Calculated properties

- h-BN (space group P63/mmc), Be on B's site next to a vacancy of N, at the measured lattice, charge +1, spin 1/2, about Cs symmetry, nucleus: N with 3 B at 1.38 to 1.48 Å, 1.38 Å from the atom with the most spin, mean of 2 alike, the lower in isotropic coupling's size of 2 such: HSE06 hybrid DFT (remark: this charge is never the stable one) PAW-sphere p spin population of the atom 0.010 electrons
- rutile SnO$_2$ (space group No. 136), substitutional N impurity at the O site adjacent to a substitutional N impurity at the O site (NO–NO), charge -1, spin 1/2, about Cs symmetry, nucleus: N with 3 Sn at 2.10 to 2.11 Å, part of the defect and with the most spin: HSE06 hybrid DFT PAW-sphere p spin population of the atom 0.578 electrons